Simulation summary

| formula | symmetry | theory | result |
|---|---|---|---|
| rhombohedral Ba2Pd7 | R-3m | r²SCAN | ρλ figure of merit along the worst transport axis 31.7 ×10⁻¹⁶ Ω m² |
| rhombohedral ScZr3Co8 | R3m | r²SCAN | μ0M 0.54 T; spin polarisation P(EF) 1 % |
| tetragonal URu4B4 | I4_1/acd | r²SCAN | solar absorptance at zero transmittance 42 %; daylight transmittance of a 10 nm film 15 %; hyperbolic bandwidth 0.00 eV; average imaginary part of the interband relative permittivity (800–2500 nm) 39 |
| La5GaSe8 | I-4 | r²SCAN+rVV10 | occupation n_5d per La atom 1.8; occupation n_4f per La atom 0.2; La 4f-band center vs. VBM (occupied states) -1.74 eV; occupation n_4s per Ga atom 1.9; Ga 4s-band center vs. VBM (occupied states) -3.46 eV; occupation n_4p per Ga atom 1.1 |
| monoclinic ZrTiO4 (zirconium titanate) | P2_1/c | r²SCAN | C11 324 GPa; C12 176 GPa; C13 153 GPa; C22 283 GPa; C23 169 GPa; C33 421 GPa |
| triclinic Na[B(OH)3][B3O3F2(OH)2] | P-1 | HSE06 | theoretical band gap 8.14 eV |
| orthorhombic BiCu2O2(AsO4) | Pnma | r²SCAN | n-type DOS effective mass 10 m₀; conduction-band effective DOS at room temperature 8.4e+20 cm⁻³; spacing of the two lowest conduction bands in the spin channel of the CBM 0.00 eV; hole eff. mass 3.9 m₀; hole DOS mass mdh 3.8 m₀; effective density of states in the valence band at room temperature 1.8e+20 cm⁻³ |
| hexagonal Ca3PtGa3Si2 | P-62m | r²SCAN | absorption cross section per particle volume (C_abs/V) for a small sphere immersed in water, 400 to 700 nm 14 μm²/μm³; absorption cross section per particle volume (C_abs/V) for a small sphere immersed in water, 700 to 1350 nm 3.4 μm²/μm³ |